Formula & Symmetry & System & Method & Remark & Result \\
\hline
Al3 Ni2 & P-3m1, trigonal & substitutional tungsten impurity at the nickel site (W_{Ni}) & r2SCAN meta-GGA & not checked against measurements & solution energy of W relative to bulk W and bulk Ni 3.93 eV \\
Mo3Si & Pm-3n & S trapped at a vacancy of Si, S next to 12 Mo, including the vacancy's formation, S taken from H2S with release of H2, removed Si referred to the pure element & RPBE on rescaled r²SCAN geometries & not checked against measurements & heat of solution without zero-point correction 2.93 eV; impurity solution energy after r2SCAN zero-point correction 2.83 eV \\
Pd2 Si1 & P-62m, hexagonal & bound C–vacancy pair, with the vacancy on the Si site,, the lowest of the inequivalent Si sites, C coordinated by 6 Pd, vacancy formation included, C supplied by CH4 releasing H2, removed Si to the pure element & RPBE on rescaled r²SCAN geometries & not checked against measurements & heat of solution without zero-point correction 5.58 eV; impurity solution energy after r2SCAN zero-point correction 4.99 eV \\
single interstitial Mg atom in a-Si4O5N2 & - & charge state +1, EF at midgap, averaged over the lowest-energy site of each cell & r2SCAN meta-GGA & not checked against measurements; a learned potential made the glass & solution energy relative to bulk Mg 0.13 eV; E_sol vs. isolated Mg atom -1.57 eV \\